Ba3Co(CN)3 (space group P6_3/m) / r²SCAN / energy separation between the two highest valence bands: 0.00 eV
copper titanium selenide (Cu4TiSe4) (space group I-42m) / r²SCAN / energy separation between the two highest valence bands: 0.00 eV
Cd3AsIBr2 (space group Pm) / r2SCAN+rVV10 / energy separation between the two highest valence bands: 0.34 eV
Ra3SrS4 (space group Cmmm) / r2SCAN+rVV10 / energy separation between the two highest valence bands: 0.00 eV
Sc3AsO7 (space group C222_1) / r²SCAN / energy separation between the two highest valence bands: 0.39 eV
Li2PbSiS4 (space group I-42m) / r²SCAN / energy separation between the two highest valence bands: 0.25 eV
calcium rhenium oxide (CaReO3) (space group Imm2) / r²SCAN / energy separation between the two highest valence bands: 0.13 eV
Na4H3Cl (space group R-3m) / r²SCAN / energy separation between the two highest valence bands: 0.07 eV
C16H12Cl2HgN4O2 (space group P-1) / r2SCAN+rVV10 / energy separation between the two highest valence bands: 0.04 eV
LuSb2O4Cl (space group P4/mmm) / r²SCAN / energy separation between the two highest valence bands: 0.94 eV
C36H12F4N4 (space group P-1) / r2SCAN+rVV10 / energy separation between the two highest valence bands: 0.03 eV
Ba3As2 (space group R-3c) / r2SCAN+rVV10 / energy separation between the two highest valence bands: 0.00 eV
rubidium holmium tin telluride (RbHoSnTe3) (space group P2_1/m) / r2SCAN+rVV10 / energy separation between the two highest valence bands: 0.33 eV
ZrH2S (space group R3m) / r²SCAN / energy separation between the two highest valence bands: 2.24 eV
Rb2KPaO4 (space group P2/m) / r²SCAN / energy separation between the two highest valence bands: 0.61 eV
C4H4BrN2O3Rb (space group P2_1/c) / r2SCAN+rVV10 / energy separation between the two highest valence bands: 0.00 eV